compound, symmetry, system, theory, result
Si4CGe3, P3m1, -, LDA, density of states within about 0.2 eV of the Fermi level 0.142 states/eV per atom
TaNi3Al2, P4/mmm, on the lattice of TaIr3Al2, revTPSS, density of states within about 0.2 eV of the Fermi level 0.824 states/eV per atom
Ta4WNb, P4/mmm, -, r²SCAN, "density of states within about 0.2 eV of the Fermi level 1.106 states/eV per atom; Drude plasma energy (mean over directions) 7.269 eV; Drude plasma energy (in the basal plane) 7.987 eV; Drude plasma energy (along c) 5.559 eV; resistivity times mean free path, ρλ (mean over directions) 5.646 10⁻¹⁶ Ω m²; resistivity times mean free path, ρλ (in the basal plane) 4.599 10⁻¹⁶ Ω m²"
Ti2VSn, P4/mmm, keeping the Ti2TaSn lattice, LDA, density of states within about 0.2 eV of the Fermi level 0.952 states/eV per atom; mean Fermi velocity 2.595 10⁵ m/s